Relaxed structures from a DFT study of Ga on Al's site next to N on O's site in Al2O3 (C2/m)

They can include metastable forms and reference structures, such as a clean host or a free molecule. Learned potentials proposed many of the starting structures, and made any amorphous part.

A periodic cell (Al75GaNO113, charge -1), relaxed in DD-r2SCAN (33.2% exact exchange):
190
Lattice="1.3586 11.5454 -5.41 -10.3475 5.7727 -5.41 3.1359 7.2159 10.82" pbc="T T T"
Al -8.338 14.434 -9.218
Al -8.337 17.318 -9.219
O -7.972 11.572 -7.543
O -7.951 14.441 -7.526
O -7.944 17.32 -7.523
Al -5.152 12.997 -7.007
Al -5.147 15.882 -7.012
O -4.153 11.61 -6.744
O -4.209 14.444 -6.733
Al -8.206 10.101 -6.402
Al -8.255 12.986 -6.389
Al -2.385 14.434 -6.399
Al -8.254 15.875 -6.396
O -0.58 11.542 -5.766
O -6.437 13.036 -5.785
O -6.431 15.888 -5.778
O -6.432 18.764 -5.777
N -6.478 10.102 -5.709
O -2.55 15.882 -5.05
O -8.457 8.591 -5.038
O -2.555 10.101 -5.049
O -8.456 11.615 -5.039
O -2.541 13.005 -5.044
O -8.415 14.456 -5.047
Al -6.592 5.787 -4.428
Al -6.603 8.706 -4.442
Al -0.749 10.104 -4.419
Al -6.602 11.499 -4.443
Al -0.743 12.993 -4.417
Al -6.59 14.417 -4.433
Al -6.589 17.312 -4.431
Al -6.595 20.201 -4.422
O -4.756 8.645 -4.062
O 1.076 10.103 -4.093
O -4.756 11.56 -4.063
O 1.067 12.982 -4.078
O -4.76 14.435 -4.1
O -4.763 17.318 -4.102
Al -3.829 7.212 -3.807
Al -3.848 10.103 -3.817
Al -3.828 12.993 -3.807
Al -3.832 15.876 -3.815
O -6.902 4.334 -3.296
O -6.903 7.22 -3.3
O -1.059 8.66 -3.294
O -1.066 11.547 -3.29
O -6.903 12.985 -3.303
O -1.057 14.439 -3.29
O -6.901 15.872 -3.302
O -6.901 18.754 -3.3
O -6.908 21.642 -3.292
O -6.965 10.103 -3.228
O -3.43 4.333 -2.116
O -3.428 7.212 -2.11
O -3.437 10.105 -2.113
O -3.431 12.996 -2.109
O -3.44 15.874 -2.121
O -3.443 18.763 -2.121
Al -0.639 5.771 -1.592
Al -6.509 7.222 -1.612
Al -0.667 8.666 -1.599
Al -6.509 10.102 -1.573
Al -0.667 11.55 -1.598
Al -6.513 12.981 -1.613
Al -0.66 14.435 -1.597
Al -6.509 15.869 -1.608
Al -0.655 17.321 -1.605
Al -6.513 18.754 -1.604
Al -6.516 21.64 -1.598
O 0.285 4.328 -1.307
O -5.574 5.78 -1.316
O 0.26 7.232 -1.311
O -5.575 8.658 -1.296
O 0.263 10.109 -1.311
O -5.576 11.548 -1.297
O 0.264 12.99 -1.306
O -5.58 14.426 -1.322
O 0.269 15.877 -1.308
O -5.578 17.313 -1.324
O -5.584 20.198 -1.32
Al -3.747 5.774 -0.988
Al -3.753 8.661 -0.992
Al -3.754 11.548 -0.989
Al 2.094 12.988 -0.984
Al -3.757 14.434 -0.987
Al -3.752 17.318 -0.993
Al -3.759 20.202 -0.986
O -1.928 2.896 -0.357
O -1.931 5.775 -0.359
O -1.943 8.667 -0.356
O -1.942 11.548 -0.355
O -7.793 12.983 -0.368
O -1.939 14.433 -0.358
O -1.94 17.32 -0.383
O -7.798 10.101 -0.347
O -3.918 15.869 0.35
O -3.919 18.767 0.349
O -3.911 7.217 0.364
O -3.915 10.105 0.367
O 1.937 11.55 0.363
O -3.914 12.989 0.367
O 1.938 14.427 0.368
O -3.919 21.645 0.364
Al -2.093 4.333 0.986
Al -2.102 7.22 0.989
Al -2.103 10.105 0.991
Al -7.956 11.541 0.989
Al -2.102 12.991 0.994
Al -2.096 15.873 0.985
Al -2.095 18.766 0.983
O -0.278 4.333 1.33
O -0.29 7.229 1.331
O -6.128 8.659 1.317
O -0.278 10.106 1.32
O -6.13 11.54 1.317
O -0.274 12.989 1.322
O -6.128 14.423 1.296
O -0.267 15.87 1.313
O -6.121 17.316 1.296
O -0.265 18.766 1.31
O -6.131 20.21 1.299
Al 0.647 2.881 1.607
Al 0.649 5.783 1.607
Al -5.196 7.217 1.595
Al 0.658 8.662 1.6
Al -5.196 10.101 1.604
Al 0.658 11.546 1.602
Al -5.199 12.985 1.602
Al 0.662 14.429 1.609
Al -5.2 15.868 1.59
Al 0.652 17.318 1.607
Al -5.2 18.765 1.59
O -2.416 5.776 2.114
O -2.423 8.665 2.12
O -2.416 11.546 2.12
O -2.415 14.43 2.116
O -2.408 17.32 2.058
O -2.413 20.21 2.113
O 1.033 2.883 3.306
O 1.034 5.777 3.305
O 1.053 8.66 3.295
O -4.805 10.099 3.299
O 1.06 11.54 3.295
O -4.815 12.977 3.296
O 1.097 14.415 3.293
O -4.836 15.846 3.277
O 1.082 17.318 3.292
O 1.099 20.219 3.291
Al -2.019 8.662 3.812
Al -2.017 11.545 3.815
Al -2.018 14.427 3.816
Ga -2.057 17.319 3.857
O -1.088 7.221 4.098
O -1.083 10.101 4.097
O -6.947 11.537 4.097
O -1.076 12.98 4.091
O -6.952 14.415 4.097
O -1.017 15.812 4.078
Al 0.736 4.33 4.425
Al 0.738 7.216 4.426
Al 0.744 10.1 4.424
Al -5.119 11.545 4.429
Al 0.746 12.986 4.425
Al -5.12 14.433 4.433
Al 0.758 15.869 4.418
Al 0.757 18.767 4.418
O -3.299 8.66 5.047
O 2.559 10.097 5.043
O -3.298 11.533 5.048
O 2.562 12.976 5.05
O -3.302 14.384 5.039
O 2.557 15.871 5.053
O 0.576 5.772 5.778
O 0.584 8.66 5.773
O 0.586 11.538 5.774
O -5.282 12.966 5.776
O 0.595 14.413 5.779
Al 2.4 8.655 6.395
Al -3.458 10.106 6.4
Al 2.403 11.542 6.399
Al 2.396 14.428 6.403
O -1.627 10.1 6.725
O -1.624 12.984 6.724
Al -0.693 8.66 7.017
Al -0.697 11.543 7.011
O 2.084 7.211 7.521
O 2.098 10.1 7.525
O 2.096 12.983 7.531
Al 2.47 7.207 9.218
Al 2.495 10.102 9.224

A periodic cell (Al75GaNO113, charge +1), relaxed in r2SCAN:
190
Lattice="1.3651 11.64 -5.4524 -10.4439 5.82 -5.4524 3.1743 7.275 10.9047" pbc="T T T"
Al -8.39 14.547 -9.285
Al -8.418 17.464 -9.284
O -8.019 11.639 -7.575
O -8 14.552 -7.577
O -7.995 17.472 -7.583
Al -5.213 13.12 -7.064
Al -5.207 16.013 -7.061
O -4.229 11.71 -6.752
O -4.264 14.564 -6.778
Al -8.376 10.198 -6.456
Al -2.426 14.559 -6.45
Al -8.33 13.1 -6.44
Al -8.318 16.01 -6.445
O -6.597 10.198 -5.767
O -0.578 11.644 -5.819
O -6.502 13.091 -5.812
O -6.495 16.009 -5.812
O -6.493 18.923 -5.818
O -8.553 8.724 -5.073
O -2.502 10.216 -5.067
O -8.51 11.649 -5.064
O -2.576 13.102 -5.079
O -8.485 14.552 -5.082
O -2.591 16.012 -5.09
O -4.662 8.722 -4.674
Al -6.663 5.81 -4.458
Al -6.793 8.73 -4.504
Al -6.652 20.369 -4.451
Al -0.708 10.194 -4.435
Al -6.673 11.649 -4.448
Al -0.76 13.099 -4.447
Al -6.659 14.554 -4.448
Al -6.653 17.46 -4.449
O -4.811 11.644 -4.155
O 1.111 10.18 -4.119
O 1.071 13.088 -4.12
O -4.818 14.558 -4.128
O -4.812 17.464 -4.127
Al -3.806 7.206 -3.895
Al -3.812 10.248 -3.896
Al -3.88 13.111 -3.843
Al -3.877 16.01 -3.833
O -6.966 4.371 -3.32
O -6.879 7.314 -3.337
O -1.04 8.726 -3.32
O -6.886 10.144 -3.324
O -1.059 11.641 -3.308
O -6.965 13.09 -3.313
O -1.073 14.554 -3.31
O -6.969 16.006 -3.314
O -6.97 18.917 -3.315
O -6.97 21.821 -3.312
O -3.526 7.314 -2.188
O -3.526 10.15 -2.188
O -3.477 4.378 -2.141
O -3.478 13.088 -2.134
O -3.464 15.995 -2.126
O -3.459 18.908 -2.135
Al -0.685 2.909 -1.613
Al -0.667 5.826 -1.608
Al -6.564 7.283 -1.606
Al -0.649 8.735 -1.611
Al -6.561 10.187 -1.598
Al -0.652 11.644 -1.603
Al -6.571 13.098 -1.604
Al -0.669 14.549 -1.602
Al -6.564 16.002 -1.608
Al -0.669 17.456 -1.617
Al -6.545 18.905 -1.613
Al -6.531 21.817 -1.615
O 0.251 4.364 -1.316
O -5.634 5.827 -1.331
O 0.278 7.276 -1.318
O -5.623 8.733 -1.335
O 0.287 10.19 -1.322
O -5.629 11.644 -1.323
O 0.278 13.1 -1.315
O -5.627 14.547 -1.318
O 0.268 16.003 -1.311
O -5.614 17.449 -1.323
O -5.607 20.359 -1.325
Al -3.801 5.826 -1.006
Al -3.793 8.733 -0.998
Al -3.793 11.639 -1.003
Al 2.118 13.099 -0.988
Al -3.791 14.546 -0.988
Al -3.779 17.454 -0.994
Al -3.772 20.363 -1
O -1.966 2.921 -0.358
O -1.976 5.842 -0.383
O -1.965 8.735 -0.388
O -7.861 10.182 -0.363
O -1.965 11.628 -0.38
O -7.863 13.088 -0.36
O -1.951 17.45 -0.358
O -1.954 14.542 -0.342
O -3.954 7.282 0.342
O -3.949 10.188 0.342
O 1.962 11.644 0.366
O -3.938 13.1 0.38
O 1.955 14.551 0.375
O -3.941 15.99 0.379
O -3.932 18.904 0.367
O -3.935 21.823 0.362
Al -2.138 4.37 0.999
Al -2.124 7.279 0.988
Al -2.114 10.186 0.987
Al -8.021 11.635 0.999
Al -2.111 13.096 1.012
Al -2.113 15.995 0.994
Al -2.104 18.92 0.992
O -0.305 4.38 1.331
O -0.291 7.285 1.325
O -6.172 8.73 1.32
O -0.277 10.184 1.32
O -6.178 11.633 1.323
O -0.273 13.089 1.33
O -6.182 14.543 1.33
O -6.169 17.455 1.328
O -0.27 18.911 1.334
O -6.148 20.365 1.328
O -0.283 16.002 1.365
Al 0.603 2.917 1.629
Al 0.638 5.83 1.621
Al -5.234 7.276 1.611
Al 0.662 8.731 1.612
Al -5.232 10.183 1.608
Al 0.668 11.634 1.611
Al -5.245 13.089 1.612
Al 0.661 14.545 1.621
Al -5.242 15.997 1.62
Al 0.664 17.456 1.62
Al -5.222 18.905 1.616
O -2.447 5.827 2.128
O -2.443 8.733 2.121
O -2.432 11.637 2.13
O -2.426 17.444 2.122
O -2.435 20.368 2.133
O -2.386 14.575 2.189
O 1.065 2.914 3.32
O 1.069 5.813 3.321
O 1.072 8.721 3.318
O -4.828 10.182 3.316
O 1.071 11.633 3.318
O -4.841 13.092 3.319
O 1.011 14.567 3.343
O -4.858 16.005 3.335
O 1.011 17.434 3.344
O 1.088 20.38 3.319
Al -2.028 8.717 3.829
Al -2.026 11.61 3.837
Al -2.073 14.483 3.907
Ga -2.046 17.474 3.89
O -1.09 7.265 4.124
O -1.084 10.165 4.124
O -6.982 11.641 4.129
O -1.09 13.059 4.146
O -7.013 14.55 4.127
Al -5.195 14.535 4.445
Al 0.747 4.365 4.464
Al 0.751 7.271 4.457
Al 0.758 10.173 4.453
Al -5.147 11.632 4.455
Al 0.768 13.074 4.457
Al 0.843 15.999 4.514
Al 0.777 18.933 4.457
N -1.14 15.96 4.671
O -3.313 8.724 5.086
O 2.587 10.178 5.089
O -3.32 11.64 5.085
O 2.607 13.079 5.079
O -3.392 14.533 5.099
O 2.627 15.999 5.091
O 0.589 5.812 5.824
O 0.593 8.724 5.816
O 0.601 11.634 5.817
O -5.321 13.094 5.83
O 0.68 14.504 5.841
Al -3.478 10.181 6.448
Al 2.436 11.631 6.448
Al 2.422 8.724 6.451
Al 2.476 14.531 6.465
O -1.632 13.086 6.748
O -1.64 10.175 6.775
Al -0.694 8.725 7.066
Al -0.698 11.621 7.056
O 2.098 7.264 7.588
O 2.106 10.181 7.582
O 2.127 13.087 7.589
Al 2.514 7.268 9.29

A periodic cell (Al75GaNO113, net moment 1 μB), relaxed in r2SCAN:
190
Lattice="1.3651 11.64 -5.4524 -10.4439 5.82 -5.4524 3.1743 7.275 10.9047" pbc="T T T"
Al -8.409 14.548 -9.29
Al -8.417 17.461 -9.288
O -8.016 11.638 -7.578
O -8.012 14.551 -7.581
O -8.013 17.463 -7.581
Al -5.215 13.121 -7.069
Al -5.206 16.016 -7.065
O -4.23 11.715 -6.772
O -4.264 14.567 -6.781
Al -2.422 14.556 -6.45
Al -8.345 10.187 -6.442
Al -8.331 13.095 -6.444
Al -8.328 16.006 -6.446
O -6.556 10.201 -5.765
O -0.582 11.648 -5.81
O -6.503 13.1 -5.817
O -6.498 16.009 -5.818
O -6.498 18.919 -5.817
O -8.503 8.723 -5.078
O -2.555 10.199 -5.076
O -8.504 11.655 -5.077
O -2.574 13.105 -5.082
O -8.489 14.555 -5.084
O -2.583 16.008 -5.09
Al -6.661 5.821 -4.454
Al -6.676 8.733 -4.451
Al -0.75 13.099 -4.451
Al -6.657 14.55 -4.455
Al -6.656 17.459 -4.454
Al -6.656 20.37 -4.451
Al -0.741 10.191 -4.442
Al -6.669 11.641 -4.444
O -4.803 8.731 -4.202
O 1.095 10.184 -4.122
O -4.819 11.637 -4.135
O 1.088 13.096 -4.121
O -4.816 14.548 -4.134
O -4.814 17.459 -4.134
Al -3.869 7.271 -3.859
Al -3.869 10.189 -3.858
Al -3.879 13.093 -3.848
Al -3.877 16.003 -3.846
O -6.974 4.369 -3.321
O -6.966 7.279 -3.317
O -1.056 8.728 -3.316
O -6.976 10.181 -3.304
O -1.059 11.645 -3.312
O -6.974 13.096 -3.317
O -1.063 14.554 -3.316
O -6.97 16.004 -3.32
O -6.965 18.913 -3.32
O -6.965 21.825 -3.317
O -3.472 4.371 -2.136
O -3.482 7.282 -2.147
O -3.482 10.181 -2.146
O -3.476 13.092 -2.139
O -3.475 16 -2.14
O -3.472 18.913 -2.142
Al -0.662 5.82 -1.607
Al -6.571 7.28 -1.609
Al -0.66 8.731 -1.61
Al -6.57 10.186 -1.602
Al -0.66 11.641 -1.607
Al -6.572 13.094 -1.61
Al -0.663 14.549 -1.61
Al -6.568 16.003 -1.612
Al -0.664 17.456 -1.617
Al -6.569 18.911 -1.612
Al -6.555 21.824 -1.614
O 0.269 4.363 -1.316
O -5.631 5.827 -1.326
O 0.274 7.276 -1.319
O -5.629 8.732 -1.331
O 0.276 10.186 -1.319
O -5.632 11.64 -1.324
O 0.274 13.096 -1.316
O -5.633 14.547 -1.327
O 0.27 16.004 -1.306
O -5.629 17.457 -1.329
O -5.628 20.366 -1.328
Al -3.789 5.825 -1.004
Al -3.789 8.731 -1.004
Al -3.792 11.638 -1.005
Al 2.114 13.096 -0.991
Al -3.793 14.547 -1.004
Al -3.79 17.458 -1.007
Al -3.791 20.366 -1.003
O -1.956 2.918 -0.361
O -1.959 5.826 -0.368
O -1.959 8.731 -0.37
O -7.864 10.185 -0.359
O -1.958 11.637 -0.369
O -7.862 13.091 -0.362
O -1.957 14.547 -0.367
O -1.959 17.456 -0.38
O -3.952 18.922 0.347
O -3.949 7.276 0.357
O -3.949 10.182 0.357
O 1.956 11.643 0.369
O -3.949 13.088 0.358
O 1.953 14.553 0.373
O -3.953 15.995 0.352
O -3.948 21.825 0.362
Al -2.119 4.366 0.995
Al -2.119 7.275 0.993
Al -2.118 10.18 0.992
Al -8.019 11.64 1.001
Al -2.119 13.085 0.99
Al -2.128 15.997 0.983
Al -2.118 18.927 0.976
O -0.281 4.369 1.332
O -0.282 7.281 1.329
O -6.177 8.73 1.318
O -0.277 10.186 1.326
O -6.176 11.638 1.324
O -0.278 13.095 1.331
O -6.173 14.548 1.326
O -6.168 17.456 1.326
O -0.278 18.914 1.332
O -6.168 20.365 1.329
O -0.29 16.005 1.373
Al 0.653 2.913 1.621
Al 0.653 5.826 1.621
Al -5.241 7.274 1.605
Al 0.663 8.732 1.615
Al -5.238 10.183 1.609
Al 0.663 11.639 1.617
Al -5.237 13.093 1.612
Al 0.665 14.546 1.626
Al -5.232 16.002 1.617
Al 0.666 17.463 1.623
Al -5.227 18.91 1.614
O -2.432 5.82 2.13
O -2.437 8.728 2.129
O -2.439 11.63 2.129
O -2.452 14.537 2.12
O -2.485 17.472 2.067
O -2.441 20.375 2.126
O 1.059 2.912 3.327
O 1.06 5.819 3.327
O 1.068 8.725 3.322
O -4.84 10.183 3.317
O 1.072 11.632 3.322
O -4.836 13.095 3.321
O 1.11 14.533 3.321
O -4.84 16.005 3.329
O 1.1 17.47 3.322
O 1.09 20.383 3.319
Al -2.03 8.718 3.835
Al -2.032 11.61 3.836
Al -2.082 14.482 3.834
Ga -2.046 17.473 3.837
O -1.091 7.268 4.13
O -1.088 10.166 4.127
O -6.992 11.642 4.128
O -1.094 13.057 4.121
O -7 14.55 4.13
N -1.051 15.949 4.166
Al 0.749 4.365 4.464
Al 0.75 7.274 4.461
Al 0.754 10.18 4.459
Al -5.154 11.638 4.456
Al 0.753 13.088 4.46
Al -5.168 14.548 4.462
Al 0.821 16.001 4.467
Al 0.768 18.925 4.458
O -3.321 8.727 5.082
O 2.586 10.179 5.089
O -3.324 11.632 5.085
O 2.593 13.081 5.094
O -3.348 14.532 5.098
O 2.607 16.003 5.096
O 0.588 5.817 5.825
O 0.592 8.726 5.821
O 0.595 11.633 5.819
O -5.32 13.089 5.821
O 0.623 14.528 5.832
Al -3.483 10.188 6.447
Al 2.428 8.729 6.452
Al 2.433 11.636 6.45
Al 2.438 14.538 6.463
O -1.641 10.184 6.777
O -1.641 13.095 6.769
Al -0.7 8.73 7.069
Al -0.702 11.64 7.061
O 2.114 7.275 7.585
O 2.115 10.184 7.585
O 2.12 13.086 7.592
Al 2.51 7.274 9.293
Al 2.505 10.184 9.293

A periodic cell (Al75GaNO113, charge -1), relaxed in r2SCAN:
190
Lattice="1.3651 11.64 -5.4524 -10.4439 5.82 -5.4524 3.1743 7.275 10.9047" pbc="T T T"
Al -8.422 14.552 -9.291
Al -8.421 17.46 -9.292
O -8.049 11.667 -7.603
O -8.029 14.56 -7.585
O -8.022 17.462 -7.583
Al -5.203 13.103 -7.062
Al -5.198 16.012 -7.067
O -4.196 11.706 -6.795
O -4.253 14.562 -6.785
Al -8.284 10.184 -6.455
Al -2.413 14.552 -6.451
Al -8.334 13.092 -6.44
Al -8.333 16.005 -6.448
N -6.545 10.185 -5.751
O -0.591 11.637 -5.812
O -6.5 13.142 -5.83
O -6.494 16.019 -5.824
O -6.495 18.917 -5.823
O -8.535 8.661 -5.077
O -2.58 10.184 -5.088
O -8.534 11.71 -5.078
O -2.568 13.112 -5.083
O -8.494 14.574 -5.086
O -2.576 16.012 -5.09
Al -6.654 5.834 -4.461
Al -6.664 8.777 -4.475
Al -0.76 10.186 -4.452
Al -6.663 11.593 -4.476
Al -0.754 13.099 -4.45
Al -6.652 14.535 -4.466
Al -6.651 17.454 -4.464
Al -6.658 20.367 -4.455
O -4.802 8.717 -4.096
O 1.081 10.186 -4.126
O -4.801 11.653 -4.097
O 1.071 13.088 -4.111
O -4.806 14.553 -4.133
O -4.809 17.46 -4.134
Al -3.868 7.271 -3.837
Al -3.886 10.185 -3.847
Al -3.867 13.099 -3.838
Al -3.871 16.006 -3.845
O -6.966 4.37 -3.322
O -6.965 7.28 -3.326
O -1.071 8.731 -3.318
O -7.029 10.185 -3.253
O -1.078 11.642 -3.315
O -6.966 13.091 -3.329
O -1.068 14.557 -3.315
O -6.964 16.001 -3.327
O -6.964 18.907 -3.325
O -6.972 21.82 -3.316
O -3.464 4.369 -2.134
O -3.461 7.272 -2.127
O -3.47 10.187 -2.131
O -3.464 13.103 -2.126
O -3.473 16.004 -2.138
O -3.476 18.917 -2.139
Al -0.645 5.818 -1.604
Al -6.566 7.282 -1.624
Al -0.673 8.737 -1.611
Al -6.566 10.185 -1.586
Al -0.672 11.644 -1.61
Al -6.57 13.088 -1.625
Al -0.666 14.553 -1.609
Al -6.567 15.999 -1.62
Al -0.661 17.463 -1.617
Al -6.57 18.908 -1.616
Al -6.573 21.818 -1.61
O 0.287 4.364 -1.317
O -5.624 5.827 -1.326
O 0.262 7.291 -1.321
O -5.625 8.729 -1.306
O 0.264 10.192 -1.321
O -5.626 11.642 -1.307
O 0.266 13.096 -1.315
O -5.63 14.544 -1.332
O 0.27 16.007 -1.318
O -5.628 17.455 -1.334
O -5.634 20.364 -1.329
Al -3.781 5.821 -0.998
Al -3.787 8.732 -1.001
Al -3.789 11.643 -0.999
Al 2.111 13.095 -0.994
Al -3.791 14.552 -0.996
Al -3.786 17.459 -1.002
Al -3.793 20.367 -0.996
O -1.946 2.92 -0.361
O -1.949 5.823 -0.363
O -1.961 8.738 -0.36
O -1.96 11.643 -0.359
O -7.863 13.09 -0.371
O -1.957 14.551 -0.362
O -1.959 17.462 -0.386
O -7.867 10.184 -0.35
O -3.944 7.276 0.367
O -3.949 10.188 0.371
O 1.955 11.645 0.367
O -3.948 13.095 0.37
O 1.956 14.545 0.371
O -3.951 15.999 0.353
O -3.952 18.921 0.352
O -3.953 21.823 0.367
Al -2.11 4.368 0.995
Al -2.119 7.28 0.999
Al -2.121 10.188 1
Al -8.025 11.635 0.999
Al -2.12 13.097 1.003
Al -2.113 16.002 0.995
Al -2.112 18.921 0.993
O -0.279 4.368 1.339
O -0.292 7.288 1.34
O -6.18 8.73 1.326
O -0.279 10.189 1.33
O -6.183 11.635 1.327
O -0.276 13.095 1.331
O -6.181 14.541 1.306
O -0.268 15.999 1.323
O -6.173 17.458 1.306
O -0.267 18.921 1.32
O -6.184 20.375 1.309
Al 0.653 2.904 1.619
Al 0.654 5.83 1.619
Al -5.241 7.276 1.608
Al 0.663 8.733 1.612
Al -5.242 10.184 1.616
Al 0.664 11.641 1.614
Al -5.245 13.091 1.614
Al 0.668 14.548 1.622
Al -5.244 15.998 1.602
Al 0.657 17.46 1.62
Al -5.245 18.919 1.602
O -2.434 5.823 2.132
O -2.441 8.736 2.137
O -2.434 11.64 2.138
O -2.434 14.548 2.134
O -2.428 17.461 2.074
O -2.432 20.376 2.13
O 1.045 2.907 3.331
O 1.046 5.824 3.33
O 1.065 8.73 3.32
O -4.845 10.182 3.324
O 1.072 11.635 3.32
O -4.854 13.084 3.321
O 1.109 14.533 3.318
O -4.874 15.976 3.303
O 1.095 17.46 3.317
O 1.111 20.385 3.316
Al -2.031 8.732 3.842
Al -2.029 11.639 3.845
Al -2.031 14.546 3.846
Ga -2.077 17.461 3.891
O -1.093 7.28 4.131
O -1.088 10.184 4.129
O -7.004 11.632 4.13
O -1.082 13.086 4.124
O -7.008 14.534 4.13
O -1.022 15.941 4.111
Al 0.747 4.365 4.458
Al 0.749 7.275 4.459
Al 0.754 10.183 4.457
Al -5.16 11.639 4.462
Al 0.757 13.092 4.458
Al -5.161 14.552 4.467
Al 0.768 16 4.451
Al 0.768 18.92 4.45
O -3.323 8.731 5.086
O 2.586 10.18 5.082
O -3.322 11.628 5.087
O 2.589 13.082 5.089
O -3.327 14.503 5.078
O 2.584 16.001 5.092
O 0.588 5.819 5.824
O 0.596 8.731 5.818
O 0.598 11.632 5.82
O -5.322 13.073 5.821
O 0.607 14.531 5.825
Al 2.428 8.726 6.447
Al -3.482 10.189 6.451
Al 2.431 11.637 6.451
Al 2.424 14.546 6.455
O -1.635 10.183 6.777
O -1.632 13.091 6.776
Al -0.693 8.731 7.071
Al -0.697 11.638 7.065
O 2.11 7.271 7.58
O 2.125 10.183 7.585
O 2.122 13.089 7.591
Al 2.503 7.267 9.291
Al 2.528 10.185 9.297
